[r²SCAN] PdPt10In6 (C2/m, #12): ⟨V_Bader⟩(Pd) = 18.3 Å³, ⟨V_Bader⟩(Pt) = 19.0 Å³, ⟨V_Bader⟩(In) = 14.4 Å³
[r²SCAN+rVV10] PbZnCl4 (I4_1/amd, #141): ⟨V_Bader⟩(Pb) = 22.7 Å³, ⟨V_Bader⟩(Zn) = 12.7 Å³, ⟨V_Bader⟩(Cl) = 32.8 Å³
[r²SCAN] Ca2Pd6InB (C2/m): ⟨V_Bader⟩(Ca) = 14.6 Å³, ⟨V_Bader⟩(Pd) = 21.9 Å³, ⟨V_Bader⟩(In) = 21.8 Å³, ⟨V_Bader⟩(B) = 6.0 Å³
[r²SCAN] Mn2NiRh9 (P4/mmm, #123): ⟨V_Bader⟩(Mn) = 9.8 Å³, ⟨V_Bader⟩(Ni) = 10.3 Å³, ⟨V_Bader⟩(Rh) = 14.7 Å³
[r²SCAN] hafnium disilicide (P6_222, #180): ⟨V_Bader⟩(Hf) = 13.4 Å³, ⟨V_Bader⟩(Si) = 17.3 Å³
[r²SCAN+rVV10] CeAgH2Br8 (P-1, #2): ⟨V_Bader⟩(Ag) = 18.0 Å³, ⟨V_Bader⟩(Ce) = 18.6 Å³, ⟨V_Bader⟩(H) = 5.2 Å³, ⟨V_Bader⟩(Br) = 36.8 Å³
[r²SCAN+rVV10] Ba2SrAg3Bi4 (P-4m2, #115): ⟨V_Bader⟩(Ba) = 30.6 Å³, ⟨V_Bader⟩(Sr) = 20.8 Å³, ⟨V_Bader⟩(Ag) = 26.4 Å³, ⟨V_Bader⟩(Bi) = 38.9 Å³
[r²SCAN] Hf2TaRu5B2 (P4/mbm, #127): ⟨V_Bader⟩(Hf) = 12.3 Å³, ⟨V_Bader⟩(Ta) = 12.9 Å³, ⟨V_Bader⟩(Ru) = 16.7 Å³, ⟨V_Bader⟩(B) = 7.8 Å³
[r²SCAN] Sm3TaO7 (Cmcm): ⟨V_Bader⟩(Sm) = 15.3 Å³, ⟨V_Bader⟩(Ta) = 9.0 Å³, ⟨V_Bader⟩(O) = 14.1 Å³
[r²SCAN] CaFeIrC2 (Cm, #8): ⟨V_Bader⟩(Ca) = 13.4 Å³, ⟨V_Bader⟩(Fe) = 10.4 Å³, ⟨V_Bader⟩(Ir) = 17.4 Å³, ⟨V_Bader⟩(C) = 13.1 Å³
[r²SCAN] Ti6Co5Pt (Immm, #71): ⟨V_Bader⟩(Ti) = 9.9 Å³, ⟨V_Bader⟩(Co) = 16.6 Å³, ⟨V_Bader⟩(Pt) = 23.4 Å³
[r²SCAN] Sc6AsSe2S3 (C2/m, #12): ⟨V_Bader⟩(Sc) = 11.0 Å³, ⟨V_Bader⟩(As) = 29.1 Å³, ⟨V_Bader⟩(Se) = 28.7 Å³, ⟨V_Bader⟩(S) = 25.2 Å³